Simulation summary

Within PET-OMat-S (machine-learned potential), Mn2HgS3 (Imm2, No. 44) is found to have a Voigt–Reuss–Hill shear modulus of 16.30 GPa and a Hill-averaged Young's modulus of 44.48 GPa.
InGaPAs (P3m1) was studied in GFN1-xTB (tight binding), where its Voigt–Reuss–Hill shear modulus equals 27.08 GPa, its Hill-averaged Young's modulus equals 71.27 GPa, its C11 equals 99.63 GPa, its C12 equals 46.44 GPa, its C13 equals 39.16 GPa and its C33 equals 134.2 GPa.